Simulation summary

yttrium disilicide (YSi2) (space group Fddd) by DFT-PBEsol → density of electronic states g(E) within roughly 0.4 eV on either side of the Fermi level 0.432 states/eV per atom
InSb (space group Cmcm), +3.6% biaxial strain in the (010) plane by r²SCAN-L → density of electronic states g(E) within roughly 0.4 eV on either side of the Fermi level 0.443 states/eV per atom, elastic strain energy 12.78 meV atom⁻¹, mean biaxial stress (tension positive) 2.045 GPa
W3Mo3Al2C4 (space group P-3m1) by hybrid DFT (HSE06) → density of electronic states g(E) within roughly 0.4 eV on either side of the Fermi level 0.572 states/eV per atom
ZnZrHfN (space group C2/m) by DFT (r2SCAN) → density of electronic states g(E) within roughly 0.4 eV on either side of the Fermi level 0.379 states/eV per atom, highest Γ-point phonon frequency of the simulation cell 565.7 1/cm, E_mix (ref. Hf2ZnN and Zr2ZnN, both R-3m) -14.02 meV atom⁻¹
Co2Pt3Cu (space group P4/mmm) by PBEsol+SOC → density of electronic states g(E) within roughly 0.4 eV on either side of the Fermi level 1.034 states/eV per atom, largest single-site spin moment (m_max) 1.901 μ_B, maximum absolute local orbital moment 0.079 μ_B
ordered Ba0.5Sr0.5Ca2LaNi (space group I4/mmm) by OFR2 → density of electronic states g(E) within roughly 0.4 eV on either side of the Fermi level 0.927 states/eV per atom, E_mix (ref. SrCa2LaNi and BaCa2LaNi, both P4/mmm) -0.097 meV atom⁻¹
α-titanium aluminum carbide 312 by TM → density of electronic states g(E) within roughly 0.4 eV on either side of the Fermi level 0.317 states/eV per atom
MnBeGeSiAs4 (space group I-4) by PBEsol+SOC → density of electronic states g(E) within roughly 0.4 eV on either side of the Fermi level 0.165 states/eV per atom, largest single-site spin moment (m_max) 3.991 μ_B, maximum absolute local orbital moment 0.011 μ_B
SnPt5 (space group C2/m) by DFT-PBEsol → density of electronic states g(E) within roughly 0.4 eV on either side of the Fermi level 0.783 states/eV per atom, highest Γ-point phonon frequency of the simulation cell 189.3 1/cm
BiNb3Ta2 (space group Amm2) by DFT-PBEsol → density of electronic states g(E) within roughly 0.4 eV on either side of the Fermi level 0.772 states/eV per atom, highest Γ-point phonon frequency of the simulation cell 217.9 1/cm, E_mix (ref. Nb5Bi and Ta5Bi, both Cmmm) 24.62 meV atom⁻¹
ordered Ta0.5Nb0.5S (space group P-31m) by DFT (LDA) → density of electronic states g(E) within roughly 0.4 eV on either side of the Fermi level 0.568 states/eV per atom, E_mix (ref. NbS and TaS, both P63/mmc) -3.517 meV atom⁻¹, highest Γ-point phonon frequency of the simulation cell 406.2 1/cm
PtPd3Si2 (space group I-42d) by DFT (r2SCAN) → density of electronic states g(E) within roughly 0.4 eV on either side of the Fermi level 0.368 states/eV per atom, highest Γ-point phonon frequency of the simulation cell 398.4 1/cm
Pb3Si11 (space group I-4m2) by DFT (r2SCAN) → density of electronic states g(E) within roughly 0.4 eV on either side of the Fermi level 0.095 states/eV per atom
AlV3Nb2 (space group R-3m) by BEEF-vdW → density of electronic states g(E) within roughly 0.4 eV on either side of the Fermi level 1.142 states/eV per atom
AuMgSrGe2 (space group I-4m2) by optPBE-vdW → density of electronic states g(E) within roughly 0.4 eV on either side of the Fermi level 0.244 states/eV per atom
PbIr (space group P63/mmc) by DFT (r2SCAN) → density of electronic states g(E) within roughly 0.4 eV on either side of the Fermi level 0.539 states/eV per atom, highest Γ-point phonon frequency of the simulation cell 160.0 1/cm
ordered LuTa0.5Nb0.5Se4 (space group C2) by BEEF-vdW → density of electronic states g(E) within roughly 0.4 eV on either side of the Fermi level 0.108 states/eV per atom
ordered Sc3Al0.5Ga0.5Si2 (space group C2/m), +1.6% biaxial strain in the (001) plane, other dimensions held by hybrid DFT (HSE06) → density of electronic states g(E) within roughly 0.4 eV on either side of the Fermi level 0.416 states/eV per atom, elastic strain energy 7.576 meV atom⁻¹, mean biaxial stress (tension positive) 3.894 GPa
WLuO4 (space group P2/c), at 5 GPa by r²SCAN+SOC → density of electronic states g(E) within roughly 0.4 eV on either side of the Fermi level 0.406 states/eV per atom
AlMg2Zn3Y3La3 (space group Imm2) by DFT-PBEsol → density of electronic states g(E) within roughly 0.4 eV on either side of the Fermi level 0.919 states/eV per atom
PtAg (space group P4/nmm), 2 + 2 superlattice by DFT-PBEsol → density of electronic states g(E) within roughly 0.4 eV on either side of the Fermi level 0.799 states/eV per atom, orientationally averaged unscreened plasma frequency 6.058 eV, basal-plane Drude plasma energy ħω_p 6.775 eV, Drude plasma energy ħω_p along the c axis 4.278 eV, direction-averaged ρλ 8.092 10⁻¹⁶ Ω m², product of resistivity and electron mean free path in the ab plane 6.397 10⁻¹⁶ Ω m²
InCuPd2 (space group I4/mmm) by optB88-vdW → density of electronic states g(E) within roughly 0.4 eV on either side of the Fermi level 0.278 states/eV per atom
Zr2Co2Zn (space group C2/m) by DFT (r2SCAN) (remark: doubtful: the cells may be in different spin or electronic states, so their differences needn't come from the stated change) → density of electronic states g(E) within roughly 0.4 eV on either side of the Fermi level 0.851 states/eV per atom, highest Γ-point phonon frequency of the simulation cell 251.8 1/cm
Co5Nb (space group Cmmm) by r²SCAN+rVV10 → density of electronic states g(E) within roughly 0.4 eV on either side of the Fermi level 0.759 states/eV per atom, spin polarization ratio near the Fermi energy -49.66 %, largest single-site spin moment (m_max) 1.752 μ_B